Calculated properties

a single Ti adatom on Cu(110)
functional: r2SCAN+rVV10
remark: this method missed its lab check on metal adatoms; the adatom is metastable, as it's lower once it enters or rearranges the surface
adsorption energy relative to the free atom (negative = bound): -3.981 eV